Computed values

1. Eu6Mg7H26 (C2/m): DFT (r2SCAN) hydrostatic pressure coefficient of the energy gap 0.9 meV/GPa, theoretical derivative of the band gap with respect to ln V -0.04 eV, theoretical volume deformation potential of the minimum direct band gap -0.04 eV, d ln μ/d ln V of the magnetic moment μ 0.01, modulus of hydrostatic compression 42.7 GPa
2. Zr2TiInN (P4/mmm): DFT (r2SCAN) Zr 4d projected DOS at the Fermi level (states/eV per Zr atom) 0.65, Ti 3d projected DOS at the Fermi level (states/eV per Ti atom) 0.27, In 5s projected DOS at the Fermi level (states/eV per In atom) 0.005, In 5p projected DOS at the Fermi level (states/eV per In atom) 0.046, N 2p projected DOS at the Fermi level (states/eV per N atom) 0.041
3. YSc2InC (P4/mmm): DFT (r2SCAN) average Bader charge of Y 1.62 e, average Bader charge of Sc 1.54 e, average Bader charge of In -2.30 e, average Bader charge of C -2.39 e
4. ZrTiCo (P4/nmm): DFT (r2SCAN) imaginary part of the interband dielectric function at 3 eV 25, imaginary part of the interband dielectric function at 5 eV 9.0
5. SrCa5Ag6 (P2/m): DFT (r2SCAN) enthalpy of formation -0.26 eV per atom
6. silicon phosphide (SiP) (C2/m): r2SCAN+rVV10 ΔE_hull 0.0 meV per atom, energy of cohesion 4.35 eV per atom, density ρ 2.37 g/cm3 [experimental value: SiP (Cmc21): density 2.4 g/cm³ (powder)]
7. Sc2PtAl (Pmm2): DFT (r2SCAN) enthalpy of formation -0.90 eV per atom
8. TaNbRh2Sn2 (Pm): DFT (r2SCAN) electron effective mass m* 0.31 m_0
9. RhPd2In6 (P-3m1): DFT (r2SCAN) indium 5p occupation number per atom 1.9, mean energy of the filled indium 5p states measured from the Fermi level -3.22 eV
10. SrPd4Bi (F-43m): DFT (r2SCAN) V_zz at the Sr nucleus 0.00 ×10²¹ V/m², V_zz at the Pd nucleus -8.01 ×10²¹ V/m², EFG asymmetry parameter η at the Pd site 0.00, absolute value of the nuclear quadrupole coupling constant of palladium 128 MHz, highest-frequency Pd NQR line 38.4 MHz, V_zz at the Bi nucleus 0.00 ×10²¹ V/m²
11. TaNb2W (P4/mmm): DFT (r2SCAN) V_zz at the Ta nucleus 2.65 ×10²¹ V/m², EFG asymmetry parameter η at the Ta site 0.00, absolute value of the nuclear quadrupole coupling constant of tantalum 203 MHz, highest-frequency Ta NQR line 43.5 MHz, V_zz at the Nb nucleus 0.42 ×10²¹ V/m², EFG asymmetry parameter η at the Nb site 0.00
12. Mg3ZrRh4 (P4/mmm): DFT (r2SCAN) ρλ along the worst axis 13.4 ×10⁻¹⁶ Ω m²
13. K2EuIO6 (Fm-3m): DFT (r2SCAN) average Bader charge of K 0.85 e, average Bader charge of Eu 2.15 e, average Bader charge of I 3.70 e, average Bader charge of O -1.26 e
14. Sc12Co6Sb (Im-3): DFT (r2SCAN) density of states at the Fermi level with spin-orbit coupling 0.52 per eV per atom
15. Ca2Pd5Sn (I4mm): DFT (r2SCAN) minimum Pd–Sn interatomic distance 2.81 Å, nearest-neighbour Pd–Pd distance 2.84 Å, minimum Ca–Pd interatomic distance 2.86 Å
16. C9H15ClN2O3 (P21): r2SCAN + spin-orbit coupling valence-band spin splitting 0.00 meV, spin-splitting energy ΔE (CB) 0.00 meV
17. LaNi2Zn (Pmmn): DFT (r2SCAN) unscreened free-electron (Drude) plasma energy 3.75 eV, lowest of the three principal unscreened plasma energies 2.19 eV, position of the lowest plasmon resonance 12.11 eV, −Re(ε)/Im(ε) at a wavelength of 633 nm 0.12, α_s (opaque sample) 38 %, visible light transmittance of a 10 nm film 24 %
18. Ca2Ni2Au (Immm): DFT (r2SCAN) unscreened free-electron (Drude) plasma energy 3.86 eV, lowest of the three principal unscreened plasma energies 3.48 eV, position of the lowest plasmon resonance 8.95 eV, −Re(ε)/Im(ε) at a wavelength of 633 nm 0.03, α_s (opaque sample) 44 %, visible light transmittance of a 10 nm film 30 %
19. BaCaZnO3 (Cmcm): DFT (r2SCAN) (remark: elastically unstable) 44 component of the elastic stiffness tensor in Voigt notation -20.0 GPa, 55 component of the elastic stiffness tensor in Voigt notation 58.8 GPa, 66 component of the elastic stiffness tensor in Voigt notation 40.6 GPa
20. Ba2Ag3ZnBi4 (P-4m2): r2SCAN+rVV10 C_abs/V of a small sphere in water (400–700 nm) 14 μm²/μm³, C_abs/V of a small sphere in water (700–1350 nm) 7.3 μm²/μm³
21. cobalt trifluoride (CoF3) (C2/m): r2SCAN+U+rVV10 minimum Co–F interatomic distance 1.85 Å
22. Ga5Al (Cmmm): DFT (r2SCAN) cell volume per atom 17.4 A^3/atom
23. Y3Mn2Ni7 (R-3m): DFT (r2SCAN) Drude plasma energy ħΩ_p 2.27 eV, √⟨v_F²⟩ 2.28 ×10⁵ m/s, figure of merit ρ_0λ 24.5 ×10⁻¹⁶ Ω m², lowest free-carrier plasma energy 2.11 eV, max. plasma freq. 2.56 eV, ρλ along the most favorable axis 19.5 ×10⁻¹⁶ Ω m²
24. Ca2ScHfP4 (P2/m): DFT (r2SCAN) 46 component of the elastic stiffness tensor in Voigt notation 22.3 GPa